Calculations on an O atom (bonded to 3 Zr at 2.02 to 2.12 Å; 2.7 Å from the defect's centre; 4.3 Å into the amorphous ZrO2 from the interface) at an O vacancy (charge +1; spin moment 1 μB; 5.6 Å into the amorphous ZrO2 from the interface) in a stack of amorphous ZrO2 on amorphous Al2O3 with r2SCAN ΔSCF on HSE06 geometries (remark: atoms' shifts narrowly missed their lab check; one small model of the interface; the mean of any spin-split line; includes a wider rearrangement of the stack) yield an O 1s chemical shift from the average binding energy in the bulk-like region of the amorphous ZrO2 in the absence of the defect of -0.14 eV.

With r2SCAN on HSE06 geometries, we obtain for the (N_i + Sc_Ga) complex in wurtzite GaN (P6_3mc, no. 186) (charge 0, spin 1/2, about C1 symmetry, nucleus: Ga with 4 N at 1.92 to 1.94 Å, 2.75 Å from the atom with the most spin) a ⁶⁹Ga quadrupole coupling constant of 19.5 MHz and a ∫(ρ↑ − ρ↓) dV over the atom's Voronoi cell of 0.029 electrons.

With r2SCAN meta-GGA, we obtain for an O atom (bonded to 1 Ga and 3 Zn; 2.77 Å from the defect) at an O vacancy holding one H (charge -1; as H on metal; the missing O was bonded to 1 In, 1 Ga and 1 Zn; nearest metals Ga at 1.8 Å, Zn at 1.9 Å, Zn at 2.5 Å, In at 2.7 Å and Ga at 3.6 Å) in In-Ga-Zn oxide (amorphous, 2:1:2 metal atomic ratio) (remark: not checked against measurements; a learned potential made the glass; it may ionize in a larger cell; metals trap two of the electrons, and in HSE06 such forms are almost never as stable as charge +1; without the cell's charged background, about 0.2 eV higher per unit of positive charge; with the core hole its sign may differ) an initial-state O 1s core-level binding energy shift relative to the O average in the defect-free film of 0.08 eV and an initial-state O 1s core-level binding energy shift relative to the same atom in the defect-free structure of -0.40 eV.

With HSE06 hybrid DFT, we obtain for Si on Ge's site next to interstitial H in diamond-cubic Ge (Fd-3m) (at the measured lattice, charge 0, spin 1/2, about C3v symmetry, nucleus: Ge with 4 Ge at 2.44 to 2.45 Å, 5.91 Å from the atom with the most spin, mean of 3 alike) (remark: this charge is never the stable one; probably depends on the cell's size; the isotropic part lacks core polarization) a smallest-magnitude principal value of the ⁷³Ge hyperfine tensor of -19.9 MHz, an intermediate-magnitude principal value of the ⁷³Ge hyperfine tensor of -20.1 MHz and a principal ⁷³Ge HFCC of greatest magnitude of -21.8 MHz.

With RPBE, we obtain for an isolated Sn adatom on O-covered Mo(110) (0.5 ML O in threefold hollows, 2×1 structure) (adsorbed without reacting with the surface) (remark: the same calculation in r2SCAN+rVV10 missed its lab check) a single-atom adsorption strength relative to the gas-phase atom (higher = more strongly bound) of 2.81 eV.

Calculations on the wet chemical oxidation of the Si-Si bond of SiF3-SiH2F (Si cluster model) with aqueous H2O2 (with 3 extra water molecules treated explicitly, 1 mol L⁻¹ etchant, oxidation via a multistep mechanism) with ωB97M-V/SMD//B3LYP-D4 (remark: this method missed its lab check) yield a Gibbs free energy change from the separated reactants to the product complex at 25 °C of -567.5 kJ mol⁻¹.

Calculations on the Ge_Al defect in zincblende AlAs (overall spin moment 0 μB when the defect charge is +1, 1 μB when it is 0) with r2SCAN + one-dimensional multiphonon theory with HSE06 coupling (remark: from an extrapolated curve; other routes probably dominate; such values missed their lab check badly, and real capture can be far faster) yield an electron trapping cross-section at 300 K, direct multiphonon mechanism, trap charge +1 before capture of 6e-19 cm².

Calculations on the Ru_Ga defect in zincblende GaP (F-43m, no. 216) (charge -1, spin 1, about C3v symmetry, nucleus: P with 1 Ru at 2.30 Å and 3 Ga at 2.33 to 2.37 Å, 2.3 Å from the atom with the most spin, mean of 3 alike) with HSE06 hybrid DFT (remark: the ground state is unsure) yield a ∫(ρ↑ − ρ↓) dV over the atom's Voronoi cell of 0.115 electrons, an integrated s spin density inside the atomic PAW sphere of 0.005 electrons, an atomic p spin population ρp (PAW sphere) of 0.023 electrons and an integrated d spin density inside the atomic PAW sphere of 0.012 electrons.

Calculations on the gas-phase dissociative electron attachment e⁻ + Cr(CO)5(PH3) → Cr(CO)5⁻ + PH3 with ωB97M-V//ωB97X-D3(BJ) (remark: not checked against measurements; the double hybrid and the other functionals disagree) yield a thermochemical threshold Eth(0 K) of -0.50 eV.

Calculations on one impact of a neutral 50 eV Ar atom on single layer of MoS2 (projectile launched 75° from the normal, aimed to miss one top-layer sulfur atom by 1.18 Å and another by 0.63 Å, 0 K substrate, depths taken from the highest host atom, negative above it) with r2SCAN molecular dynamics (remark: one trajectory, not a mean) yield a ΔPE at 25.9 fs of 0.40 eV, a ΔPE at 30.1 fs of 0.61 eV, a ΔPE at 55.6 fs of 3.38 eV, a ΔPE at 61.7 fs of 6.12 eV, a ΔPE at 73.4 fs of 3.77 eV and a ΔPE at 95.6 fs of 1.86 eV.

Calculations on Si2Cl6* → 2 SiCl3* on Si-terminated tetragonal MoSi2(112) with 19.4 Mo/nm² preadsorbed (in-plane cell area 1.24 nm²) with RPBE//rev-vdW-DF2 (remark: the clean surface's value is doubtful; only an estimate, as no saddle converged; a reactant or product has no intact minimum; it binds differently on the clean surface) yield a change in apparent activation energy relative to the clean surface, both measured from the gas phase of -1.30 eV.

With HSE06 hybrid DFT, we obtain for a Si atom (bonded to 1 H at 1.48 Å and 4 O at 1.70 to 1.78 Å; bonded to the added H; 4.1 Å into the amorphous SiO2 from the interface) at interstitial H (charge -1; 4.5 Å into the amorphous SiO2 from the interface) in a stack of bilayer of a-Al2O3 on top of a-SiO2 (remark: one small model of the interface) a net charge on Si from ground-state IAO population analysis of 1.52 e.

With TASK, we obtain for one C atom replacing Si in the vicinity of the Al2O3/4H-SiC(0001) interface (Si-face 4H-SiC (0001) with Al2O3, interface 1, site 1.0 Å inside the 4H-SiC bonded to 3 C atoms and 1 O atoms) (remark: one site in one model; shallow levels aren't counted; includes a wider rearrangement of the stack) an equilibrium charge state for EF = E_VBM of 4H-SiC of 0.00 e and a q(EF = EC), 4H-SiC of -2 e.

With PBE0-D3(BJ)//ωB97X-D3(BJ), we obtain for the formation of Ta(CH2)(CH3)2Cl2 and CHF3 from Ta(CH3)3Cl2 and CF3 via gas-phase abstraction (remark: the same calculation in ωB97M-V missed its lab check on activation energies) an enthalpic barrier at 298 K from infinitely separated reactants along the doublet reaction path of 18.0 kJ mol⁻¹.

With G0W0@ωB97X-D3(BJ)//ωB97X-D3(BJ), we obtain for gaseous B(NH2)2 (name: diamidoboron) (remark: not checked against measurements) a negative of the energy of occupied level 1 relative to vacuum, counted from the highest, degenerate levels grouped of 7.9 eV, a negative of the energy of occupied level 2 relative to vacuum, counted from the highest, degenerate levels grouped of 9.8 eV, a negative of the energy of occupied level 3 relative to vacuum, counted from the highest, degenerate levels grouped of 11.8 eV, a negative of the energy of occupied level 4 relative to vacuum, counted from the highest, degenerate levels grouped of 15.3 eV, a negative of the energy of occupied level 5 relative to vacuum, counted from the highest, degenerate levels grouped of 17.0 eV and a negative of the energy of occupied level 6 relative to vacuum, counted from the highest, degenerate levels grouped of 17.5 eV.

With BEEF-vdW on rev-vdW-DF2 geometries, we obtain for an ordered monolayer of the sulfonic acid C10H5F17O3S (R-SO3H → RSO3* + ½ H2, R = 1H,1H,2H,2H-perfluorodecyl) on bare Al(111) (2.42 molecules per nm², 1 per cell) (remark: this kind of calculation missed its lab check; such changes were mostly too negative; a thicker slab binds a little more weakly) a work function shift ΔΦ on coating of 0.19 eV.

With HSE06 on r2SCAN geometries, we obtain for interstitial Ni in amorphous Al2SiO5 (averaged over cells with only the lowest-energy site of each counted) (remark: not checked against measurements; a learned potential made the glass) an E(+/2+) - E_VBM of 2.82 eV and an E(−/+) - E_VBM of 4.34 eV.

Calculations on a Ga atom (bonded to 4 O; 3.70 Å from the defect) at an O vacancy holding one H (charge +1; as H on metal; the missing O was bonded to 3 Ga; nearest metals Ga at 1.9 Å, Ga at 2.0 Å, Ga at 2.4 Å, Ga at 2.8 Å and Ga at 3.6 Å) in Ga2O3 with an amorphous structure with r2SCAN meta-GGA (remark: not checked against measurements; a learned potential made the glass; without the cell's charged background, about 0.2 eV higher per unit of positive charge; with the core hole its sign may differ) yield an initial-state Ga 1s core-level binding energy shift relative to the Ga average in the defect-free film of 0.39 eV and an initial-state Ga 1s core-level binding energy shift relative to the same atom in the defect-free structure of 0.06 eV.

Calculations on interstitial H in Cu2O (Pn-3m) (net spin 1 μB at charge 0 and 0 μB at charge -1, in a metastable form at charge -1) with r2SCAN meta-GGA (remark: one charge would lose its carrier to a band) yield a mass-weighted displacement ΔQ between charge states 0 and -1 of 1.39 amu^½ Å and a peak atomic displacement for the 0/-1 charge-state pair of 0.05 Å.

Calculations on the reaction Si-Si + H2S → Si-SH + H-Si of one molecule with one Si-Si bond in hydrogenated amorphous SiC with 42 atomic percent hydrogen (simulated as Si40C44H60) (local environment of one typical 2.31 Å bond: 1 H, 2 C and 1 Si around the attacked Si, 2 C and 2 Si around the departing Si, with angles of 103°, 113° and 114° to the bond at the latter) with r2SCAN+rVV10 (remark: this method missed its lab check on reaction energies; the glass is a bond-switching model) yield a reaction energy relative to the gas-phase molecule and the pristine glass (negative = exothermic) of 1.06 eV.

With PBEsol ΔSCF on r2SCAN geometries, we obtain for the (Si_Hf + In_Hf) complex in baddeleyite-type HfO2 (charge -1, atom: Si with 4 O at 1.63 to 1.71 Å, part of the defect) (remark: such values missed their lab check; the frozen core may make Si's shifts 10 to 20% too large) a Si 2p core-level binding energy shift relative to substitutional Si on the Hf site in charge state 0 of -0.29 eV.

Calculations on the gas-phase formation of Mo(SiHCl2)F4 and HF from MoF5 and SiH2Cl2 by silylation with transition-state theory with Eckart tunneling on r2SCAN-D4//ωB97X-D3(BJ) (remark: not checked against measurements) yield a log10 k_HPL at 100 °C (k in cm³/molecule/s) of -33.0, a log10 k_HPL at 200 °C (k in cm³/molecule/s) of -29.2, a log10 k_HPL at 300 °C (k in cm³/molecule/s) of -26.6 and a log10 k_HPL at 400 °C (k in cm³/molecule/s) of -24.8.

Calculations on the formation of MoI3 and CH3I from MoI4 and CH3 via gas-phase abstraction with PBE0-D3(BJ)//ωB97X-D3(BJ) (remark: the same calculation in ωB97M-V missed its lab check on transition metals' reaction enthalpies) yield an enthalpy change of the reaction at 298 K of -10.5 kJ mol⁻¹.

Calculations on a C atom (bonded to 2 H, N and C; one of 3 alike) of intact adsorbed NEt3 on adsorbate-free Co (0001) facet (adsorbed at a surface density of 1.19 × 10¹⁴ per cm²) with r2SCAN ΔSCF on r2SCAN+rVV10 geometries (remark: its lab check passed, but had no case like this; the hole is probably overscreened in this small cell) yield a C 1s binding energy (referenced to the Fermi level, calibrated to one measured line) of 285.89 eV.

Calculations on an As• defect bonded to one each of Al, Ga and In near the Al2O3/In0.5Ga0.5As(001) (As-terminated) interface (1.0 Å into the In0.5Ga0.5As from interface 2, the lower As-terminated (001) face of In0.5Ga0.5As against Al2O3, total charge 0, reaction: As-H + HCl → As-Cl + H2) with r2SCAN+rVV10 (remark: one path at one site in one model; an end point may not be fully relaxed; not checked against measurements) yield an E_rel of the initial state (ref. charge-neutral passivated site alone and free HCl) of 1.04 eV and a ΔE_rxn (separated reactants → separated products) of -0.01 eV.

With HSE06 hybrid DFT, we obtain for a near-interface As vacancy at Al2O3 on As-terminated GaAs(001) (d = 0.7 Å from interface 1 on the GaAs side, upper GaAs (001) face with As termination contacting Al2O3, 2×Al + 2×Ga coordination) (remark: one site in one model; the defect moves or rebonds away from this site; this method missed its lab check) an isotropic HFCC (69Ga) of the atom with the largest spin population, charge state 0 of 6.3 MHz.

Calculations on the reaction HCOOH* → HCO* + OH* on Ru(0001) precovered with 0.6 cymene per nm² (1.59 nm² cell, cymene: p-cymene) with harmonic transition-state theory on optB88-vdW//rev-vdW-DF2 (remark: the same calculation in rev-vdW-DF2 missed its lab check on clean surfaces' barriers; any barrier to entering the layer is left out) yield a common logarithm of the reaction probability per surface collision from the gas phase at 300 °C, layer blocking not included of -0.1.

With HSE06-D3(BJ)//r2SCAN+rVV10, we obtain for the etch reaction LaCl3(s) + 3 iPrOH(g) → La(OiPr)3(g) + 3 HCl(g) of LaCl3 in its bulk form (P63/m) (remark: only r2SCAN+rVV10 has a lab check's verdict) an overall reaction energy per atom removed of 5.47 eV.

Calculations on the aqueous cleavage of the Si-N bond of Si(OSi(OH)3)(OH)2-NHSiH3 (a cluster model of nitride with silica on it) by water (helped by NH3) (3 additional explicit water molecules, 1 M etchant, associative mechanism) with ωB97M-V/SMD//B3LYP-D4 (remark: this method missed its lab check; the change with temperature is unreliable; ωB97M-V's Si-N barriers are far below those from measured etch rates) yield an effective activation Gibbs energy at 80 °C (maximum rise above the lowest preceding minimum, reactants included) of 73.6 kJ mol⁻¹ and a base-10 logarithm of the per-bond Eyring rate in s⁻¹ at 80 °C and an etchant concentration of 1 mol L⁻¹ of 2.0.

Calculations on the removal of one surface atom as SiS(g) on initially bare 4H-SiC(11-20), after adsorbing 14.9 S per nm² (1.07 nm² cell) with RPBE//r2SCAN+rVV10 (remark: not checked against measurements; a rebuilt layer, which a real surface needn't reach; an upper bound) yield a removal energy of the most easily removed site found, with surface species providing any ligands of 3.21 eV.

With LAK on r2SCAN geometries, we obtain for an H atom (of a hydroxyl; nearest O at 0.987 and 1.56 Å; its O has Ga at 1.99 Å (which has 6 O), In at 2.13 Å (4 O)) at interstitial H (charge -1; as a hydroxyl; nearest metals Ga at 2.7 Å, Ga at 2.7 Å, In at 2.8 Å, In at 2.8 Å and Ga at 3.2 Å) in amorphous In-Ga oxide (In:Ga = 3:1) (remark: such values missed their lab check, which had only other elements; a learned potential made the glass; metals trap two of the electrons, and in HSE06 such forms are almost never as stable as charge +1; includes a lasting rearrangement of the glass) a ²H quadrupole coupling constant C_Q of 0.211 MHz and a quadrupolar asymmetry parameter ηQ of 0.09.

Calculations on the Ti_Zn defect in zincblende ZnS (charge state +2) with r2SCAN meta-GGA yield a mean Bader charge on 4 S atoms at 2.3 Å from the defect centre of -0.96 e and a mean Bader charge on 11 Zn atoms at 3.9 Å from the defect centre of 0.94 e.